Calculated properties

[HSE06 on r2SCAN geometries] Si in Fd-3m, interstitial Cl at the perfect screw dislocation, Burgers vector 1/2⟨110⟩, line along ⟨110⟩, core structure: glide set, reconstructed with a double period, one defect per 15.4 Å of line (remark: not checked against measurements): equilibrium charge state q at the dislocation core for E_F = E_VBM + E_g/2 = 1 e, lowest-formation-energy charge state in the bulk crystal, E_F at midgap = 1 e, (+1/0) transition level above the bulk valence band maximum for the defect in bulk material = 1.10 eV
[HSE06 on r2SCAN geometries] SiC in P63mc, O interstitial at the Si-core 30° basal Shockley partial dislocation, 4H polytype, Burgers vector 1/3⟨1-100⟩, line along ⟨11-20⟩, glide plane (0001), core structure: glide set, with its core atoms paired along the line, one defect per 12.3 Å of line (remark: not checked against measurements): equilibrium charge state q at the dislocation core for E_F = E_VBM + E_g/2 = 0.00 e, lowest-formation-energy charge state in the bulk crystal, E_F at midgap = 0.00 e, (0/-2) transition level above the bulk valence band maximum for the defect in bulk material = 2.50 eV